Calculated properties

crystal & space group & system & functional & result \\
\hline
SrPtAl2Si & Fmm2 & - & SG4 & DOS within ~0.4 eV of E_F 0.352 states/eV per atom \\
Mn3CrCo4Ge4 & C2/m & - & PBEsol & DOS within ~0.4 eV of E_F 0.812 states/eV per atom; spin polarization near the Fermi level -3.83 %; highest spin moment of any atom 2.523 μB; excess enthalpy over a mechanical mixture of P63/mmc MnCoGe and P63/mmc CrCoGe -2.215 meV per atom \\
NpNi₂ & C2/m & - & r²SCAN & DOS within ~0.4 eV of E_F 1.086 states/eV per atom; highest spin moment of any atom 3.544 μB \\
Ca2Cu3ZnGe4 & P-4m2 & - & BEEF-vdW & DOS within ~0.4 eV of E_F 0.327 states/eV per atom \\
HfNbTe₄ & P3̄m1 & tantalum at the niobium position, 1 in 4 & HSE06+D3(BJ) & DOS within ~0.4 eV of E_F 0.373 states/eV per atom \\
RhNiCu₂ & R3̄m & - & PBEsol & DOS within ~0.4 eV of E_F 1.168 states/eV per atom; spin polarization near the Fermi level -16.91 %; highest spin moment of any atom 0.350 μB \\
Sc3InS & R-3m & Bi substituting for In, 1 in 7 & r²SCAN & DOS within ~0.4 eV of E_F 0.735 states/eV per atom \\
SrAu4CuGa2 & R-3m & Ag substituting for Cu, 1 in 4 & PBEsol & DOS within ~0.4 eV of E_F 0.355 states/eV per atom \\
Sc₄CP₂ & Pbam & - & HSE06 & DOS within ~0.4 eV of E_F 0.525 states/eV per atom \\
Mn₂IrN & P6̄m2 & - & r2SCAN+rVV10 & DOS within ~0.4 eV of E_F 0.987 states/eV per atom \\
NaBaNb2O6 & P4/mmm & Sr substituting for Ba, 16.7% Sr & PBEsol & DOS within ~0.4 eV of E_F 0.163 states/eV per atom \\
Ca₃Ag₂Al₇ & R3̄m & - & r²SCAN & DOS within ~0.4 eV of E_F 0.362 states/eV per atom \\
Na9Li6Mg & Pm-3m & far pair & LDA & DOS within ~0.4 eV of E_F 0.504 states/eV per atom \\
Zr₄AuGa & P4/mcc & neutral gallium self-interstitial, 24-atom cell & LDA & DOS within ~0.4 eV of E_F 1.046 states/eV per atom \\
TiNb4C4 & I4/m & Si substituting for C, 1 in 16 & WC & DOS within ~0.4 eV of E_F 0.444 states/eV per atom \\
YGa & Cmcm & - & HSE06 & DOS within ~0.4 eV of E_F 0.548 states/eV per atom \\